Calculated properties

Crystal & Space group & Functional & E_mix (ref. CaP2N4 and CaAs2N4, both Cc) [meV atom⁻¹] \\
\hline
CaAsPN4 & No. 9 & BEEF-vdW & 14.38 \\